First-principles data

Task: estimate the vdW-DF-cx result for TaAgS2 (P63mc).
Answer: volume 17.7 Å³/atom